Simulation summary

formula  space group  case  functional  remark  result  lab value
TaW₂MoS₈  #25  -  PBE+D3(BJ)  -  density of electronic states g(E) within roughly 0.4 eV on either side of the Fermi level 0.217 states/eV per atom  -
ZrSnSe₄  #164  Bi replacing Sn, 1 in 4  SevenNet-0+D3(BJ) (machine-learned potential)  -  substitution energy 0.67 eV  -
B1 lead sulphide  -  (1 1 0)-oriented surface, 8.5 Å film  PET-OMat-S (machine-learned potential)  -  surface energy γ 0.25 J/m^2  -
RbInTe₂  #140  (1 0 1)-oriented surface, 8.5 Å film  GGA-PBEsol  -  electron affinity (EA) 3.27 eV  -
TiWGe₂Si₂  #22  (1 1 0)-oriented surface, 8.2 Å film  DFT-LDA  -  theoretical E_gap 0.00 eV  -
CuPt-ordered Ga2PAs  R3m  neutral As vacancy, 28-atom cell  WC  doubtful  total spin magnetic moment of the cell 0.000 μB; highest spin magnetic moment among all atomic sites 0.000 μB  -
ordered Cu₂Sb₀.₅As₀.₅  #99  Ge replacing As, under +2.25% of biaxial strain in the (001) plane, 1 in 4  MACE-MPA-0 (machine-learned potential)  -  substitution energy 0.06 eV  -
silver(I) fluorosulfate (AgSO₃F)  #12  -  DFT-LDA  -  theoretical smallest valence-to-conduction band gap at the same k-point 2.337 eV  -
dicopper oxide (Cu₂O)  #224  -  MS2  -  theoretical smallest valence-to-conduction band gap at the same k-point 0.678 eV  band gap = 2.0 eV (cuprite)
Ti₂Zn  -  thin (001)-oriented layer, about 11 Å thick  r²SCAN  -  E_vac − EF 3.95 eV  -
GeSc2Te4  I-4m2  (100) surface, 5.8 Å film  GGA-PBEsol  -  surface energy γ 0.26 J/m^2  -
rutile stannic oxide  -  (0 0 1)-oriented surface, 8.0 Å film  vdW-DF-cx  -  VBM depth below vacuum 6.55 eV  SnO2 (P42/mnm): ionisation energy = 7.9 eV (valence band maximum relative to vacuum)
Sb₂SeSI₂  #31  -  r²SCAN  doubtful  conduction-band effective mass 0.48 m_e  -
Cs₄HgCdTe₂  #166  neutral Cd on the Hg site, under -2% of biaxial strain in the (0001) plane ({111} on the underlying cubic axes), 32-atom cell, from the pure elements  DFT-LDA  doubtful: it includes the strain energy of another functional's geometry  formation enthalpy 0.60 eV  -
Hf4ZrSe10  C2/m  sheet, 2 layers  rev-vdW-DF2  -  harmonic mean of the directional hole effective masses 0.178 m_e  -
C  Fd-3m  (111) surface, 8.2 Å film, hydrogen-capped  HSE03  -  theoretical E_gap 3.39 eV  C (diamond, Fd-3m): band gap = 5.45 eV (undoped)